DFT results

formula & space group & theory & result \\
\hline
Mg₂Ge₂PBiAs₂ & C2, #5 & DFT (r2SCAN) & mean distance from As to its 4 nearest neighbours 2.550 Å; mean distance from Bi to its 4 nearest neighbours 2.783 Å \\
ZnPbAsSb & Cc, #9 & DFT (r2SCAN) & mean distance from As to its 4 nearest neighbours 2.603 Å \\
In₅N₂PAs₂ & Cm, #8 & DFT (r2SCAN) & mean distance from As to its 4 nearest neighbours 2.602 Å \\
In₃P₂As & Cm, #8 & DFT (r2SCAN) & mean distance from As to its 4 nearest neighbours 2.620 Å \\